Computed values

Crystal & System & Method & Remark & Result \\
\hline
layered hexagonal (held flat) Al0.75Sc0.25N with Ca on 2.08% of the cation sites and Si on 2.08% of the cation sites & stress-free, one quasi-random Al34Sc12SiCaN48 cell & HSE06 on r2SCAN+rVV10 geometries & this method missed its lab check & calculated band-gap energy (counting any defect levels) 3.15 eV \\
one O2 molecule on free-standing graphene with a six-atom pore (one ring) & physisorbed & HSE06-D3(BJ) on r2SCAN+rVV10 geometries & the molecule can also react with the sheet & total spin magnetic moment 2 Bohr magnetons; magnitude of the largest atomic moment opposing the main one, in its PAW sphere 0.58 Bohr magnetons; max. local moment magnitude (PAW sphere) 0.86 Bohr magnetons \\
yttrium aluminum garnet (Y3Al5O12) & interstitial Ni atom & r2SCAN with HSE06 band edges & a lower state may be missing; less sure for a partly filled d or f shell; an unsure finite-size correction; the host's gap may be too narrow & (+3/+2) thermodynamic transition level above the valence band edge 0.86 eV; (+3/+2) thermodynamic transition level below the conduction band edge 5.40 eV \\
the reaction RhCl(CO)2* + H* → Rh(CO)2* + HCl* on Rh(111) & - & harmonic transition-state theory on RPBE//rev-vdW-DF2 & a ligand is bound by another atom than usual; no saddle, and the path may rise further & log10 of the site-normalized backward rate constant in s⁻¹ at unit coverages, 300 °C 13.0 \\